First-principles data

## corundum (Al2O3), interstitial O, M_tot = 1 μ_B at q = -1, M_tot = 0 μ_B at q = -2
HISS + one-dimensional multiphonon theory with HSE06 coupling results
remark: one charge is never the lowest (negative U); other routes probably dominate; depends on where the coupling is taken; such values missed their lab check badly, and real capture can be far faster
direct multiphonon capture cross-section at 300 K (electron capture at charge -1): 6.1e-24 cm²

## H3PO4-induced Si–N scission of Si(OSiH3)2(NH2)-NHSiH3 (SiON cluster model) in water, 1 M etchant, 3 more waters treated explicitly, associative channel
ωB97M-V/SMD//B3LYP-D4 results
remark: this method missed its lab check
electronic energy of the reactant complex relative to the separated reactants: -61.7 kJ/mol
electronic energy of the first transition state relative to the separated reactants (Si-O forms): -60.4 kJ/mol
electronic energy of the first intermediate relative to the separated reactants (adduct): -96.2 kJ/mol
electronic energy of the second transition state relative to the separated reactants (2 H transfers): -66.6 kJ/mol
electronic energy of the second intermediate relative to the separated reactants (adduct): -105.1 kJ/mol
electronic energy of the third transition state relative to the separated reactants (Si-N breaks): -82.5 kJ/mol

## surface reaction CH3C(CH)NCHCHN_ads → CH3C(C)NCHCHN_ads + H_ads on NiAl(110), Al/Ni termination
RPBE//rev-vdW-DF2 results
remark: not checked against measurements
reaction energy (each species adsorbed separately): 0.53 eV

## amorphous InGaZnO4 (cooled at 3 K/ps), Zn atom (bonded to 4 O; 2.82 Å from the defect) at an O vacancy (charge 0; the missing O was bonded to 1 In, 1 Ga and 2 Zn; nearest metals Ga at 1.7 Å, Zn at 1.7 Å, In at 2.6 Å, Zn at 2.8 Å and Ga at 3.7 Å)
r2SCAN results
remark: such values missed their lab check; a learned potential made the glass
quadrupole coupling C_Q of ⁶⁷Zn: 34.2 MHz
field-gradient asymmetry η: 0.50

## (Sc, Sb) co-doped rutile TiO2 with 2 Sc and 2 Sb on Ti sites in 8 formula units, most favorable arrangement found, cell and ions relaxed, space group C2/m, axes referred to ideal rutile, a ≤ b
PBEsol results
remark: the same calculation in PBEsol on the r2SCAN+rVV10 structure missed its lab check
optical permittivity along a: 5.61
optical permittivity along b: 5.61
optical permittivity along c: 6.34

## Si(001)-(2×1):H surface, band of the Ge-H stretch of GeH2 bonded to two Si (the higher in wavenumber of 2 such; one mode per cell) at the reacting site before the step H* + H* → H2(g) (with one atom from each of two neighbouring top atoms that aren't dimerised (SiH-H and GeH-H); each site atom also has an outer H), slab model with a cell area of 2.4 nm²
r2SCAN+rVV10 results
mean length of the stretching bonds: 1.530 Å
Cartesian force constant between the bond's two atoms (along the bond): 15.6 eV/Å²

## tetragonal (P42/nmc) HfO2 co-doped with Y on 6.25% and Sc on 6.25% of the cation sites, with compensating vacancies on 3.12% of the O sites, σ = 0, single SQS configuration, Hf28Y2Sc2O62
r2SCAN+rVV10 results
remark: the tetragonal cell is distorted, and is tetragonal only on average
density: 9.783 g/cm³
effective polar phonon frequency: 267 cm-1

## Al–Cl bond cleavage in Al(acac)Cl* giving Al(acac)* + Cl* on RhAl(110) with Al/Rh termination, acac: acetylacetonate
rev-vdW-DF2 results
remark: this method puts whole depositions too far uphill
reaction energy (each species adsorbed separately): 0.22 eV

## gas-phase reaction SiCl3(CH2CH2CH3) + Si(OCH3)(OSiH3)3 → SiCl2(OCH3)(CH2CH2CH3) + SiCl(OSiH3)3, second reactant: a molecular model of a methoxy group; surface modeled: silica
transition-state theory with Eckart tunneling on ωB97M-V//ωB97X-D3(BJ) results
remark: not checked against measurements; part of the path wasn't followed, so the barrier may be higher
log10 of the reaction probability per collision (100 °C, high-pressure limit): -22.1
log10 of the reaction probability per collision (200 °C, high-pressure limit): -19.3
log10 of the reaction probability per collision (300 °C, high-pressure limit): -17.4
log10 of the reaction probability per collision (400 °C, high-pressure limit): -16.1

## amorphous SiO2 surface bearing 4.1 OH groups per nm², reaction O-H* + RuCpEt(CO)2 → O-Ru(C5H5)(CO)2* + C2H6 (RuCpEt(CO)2 = dicarbonyl(cyclopentadienyl)(ethyl)ruthenium) at a full inhibitor layer of (dimethylamino)trimethylsilane (bound by SiMe3(NMe2) + H* → SiC3H9* + C2H7N; 2.8 per nm²), less one molecule per cell,, 1.45 nm² supercell, gas pressure 10 Pa
transition-state theory on rev-vdW-DF2//r2SCAN+rVV10 results
remark: not checked against measurements; a spectator ligand has slipped on or left its metal; one patch of a glass that a learned potential made; the slab has a lower form; with estimated vibrations
log10 of the net rate per site in s⁻¹, ignoring competing reactions (150 °C): -26.0
log10 of the net rate per site in s⁻¹, ignoring competing reactions (250 °C): -21.2
log10 of the net rate per site in s⁻¹, ignoring competing reactions (350 °C): -18.0

## bare AlN (10-10) substrate, surface N atom (bonded to H and 3 Al; level with the adsorbate-free surface's top heavy atom) beside reacted EtOH (split into C2H5O (on Al) and H (on N)), areal coverage of 1.08 per square nanometer
HSE06 ΔSCF on r2SCAN+rVV10 geometries results
remark: its lab check passed, but had no case like this; other products may be lower
core-level N 1s binding energy (from the vacuum level of the adsorbate-free surface, calibrated to one measured line): 402.19 eV
core-level N 1s binding-energy shift (relative to the substrate's own line): 1.07 eV

## freestanding (001)-oriented monoclinic HfO2 (P21/c) thin film with a thickness of 6 cation layers, Cl substituted for O at 2 Cl per O, 1 O replaced per 26 Å² on each face
r2SCAN on r2SCAN+rVV10 geometries results
remark: not checked against measurements
surface energy (mean of both faces, relative to the crystal and free HCl and H2O at 0 K): 0.8 J/m2
energy relative to the bulk monoclinic (P21/c) phase and free HCl and H2O at 0 K: 223.3 meV per cation
energy change from the bare film (per O replaced by 2 Cl, taking up HCl and giving off H2O, negative if favorable): -1.568 eV
magnitude of the difference between its faces' vacuum levels: 0.00 eV